Simulation summary

[rSCAN] cubic diamond (carbon), (110)-oriented surface, H-passivated thin film, t = 5.1 Å (remark: doubtful: it includes the strain energy of another functional's geometry): E_surf with the bulk solid and H2 molecules as reference states = -0.900 J m-2
[PW91] 4H-silicon carbide in P6_3mc, No. 186, (10-10)-oriented surface, H-passivated thin film, t = 5.4 Å (remark: doubtful: it includes the strain energy of another functional's geometry): E_surf with the bulk solid and H2 molecules as reference states = -0.087 J m-2
[GGA-PBEsol] zinc-blende SnC in F-43m, (110) surface, 7.1 Å film, hydrogen-capped: E_surf with the bulk solid and H2 molecules as reference states = -0.221 J m-2
[GGA-PBEsol] germanium (Ge), (311)-oriented surface, H-passivated thin film, t = 7.0 Å: E_surf with the bulk solid and H2 molecules as reference states = 0.511 J m-2
[PET-OMat-S+D3(BJ) (machine-learned potential)] Ge3 Si2 Sn1 in Imm2, No. 44, (010)-oriented surface, H-passivated thin film, t = 12.1 Å: E_surf with the bulk solid and H2 molecules as reference states = 0.344 J m-2
[r2SCAN+D3(BJ)-ATM] SnGe3 in R3m, (11-20) surface, 4.2 Å film, hydrogen-capped (remark: doubtful: it includes the strain energy of another functional's geometry): E_surf with the bulk solid and H2 molecules as reference states = 0.374 J m-2
[PET-MAD-S 1.6 (machine-learned potential)] silicon (Si), (001)-oriented surface, H-passivated thin film, t = 16.3 Å: E_surf with the bulk solid and H2 molecules as reference states = 0.604 J m-2
[PET-OMat-S (machine-learned potential)] Ge1 Si1 Sn1 in C2/m, No. 12, (001)-oriented surface, H-passivated thin film, t = 16.0 Å: E_surf with the bulk solid and H2 molecules as reference states = 0.483 J m-2
[rSCAN] ordered Si0.5Ge0.5 in Iba2, No. 45, (100)-oriented surface, H-passivated thin film, t = 6.8 Å (remark: doubtful: it includes the strain energy of another functional's geometry): E_surf with the bulk solid and H2 molecules as reference states = 0.117 J m-2
[GGA-PBEsol] lonsdaleite-type tin, (0001)-oriented surface, H-passivated thin film, t = 7.6 Å: E_surf with the bulk solid and H2 molecules as reference states = 0.368 J m-2
[GGA-PBE] ordered Sn0.25Si0.75 in P3m1, No. 156, (11-20)-oriented surface, H-passivated thin film, t = 4.1 Å: E_surf with the bulk solid and H2 molecules as reference states = 0.133 J m-2
[PET-OMat-S (machine-learned potential)] ordered Si0.25Ge0.75 in P3m1, No. 156, (11-20)-oriented surface, H-passivated thin film, t = 4.0 Å: E_surf with the bulk solid and H2 molecules as reference states = 0.197 J m-2
[GGA-PBEsol] SnGe in R-3m, (0001) surface, 14.3 Å film, hydrogen-capped (remark: doubtful: it includes the strain energy of another functional's geometry): E_surf with the bulk solid and H2 molecules as reference states = 0.435 J m-2
[PW91] Ge5Si in Imm2, (010) surface, 12.1 Å film, hydrogen-capped (remark: doubtful: it includes the strain energy of another functional's geometry): E_surf with the bulk solid and H2 molecules as reference states = 0.361 J m-2
[GGA-PBE] Ge3 Si1 Sn2 in Cm, No. 8, (010)-oriented surface, H-passivated thin film, t = 6.3 Å (remark: doubtful: it includes the strain energy of another functional's geometry): E_surf with the bulk solid and H2 molecules as reference states = 0.343 J m-2
[GGA-PBEsol] Si2 Sn1 in I-4m2, No. 119, (100)-oriented surface, H-passivated thin film, t = 6.1 Å: E_surf with the bulk solid and H2 molecules as reference states = 0.234 J m-2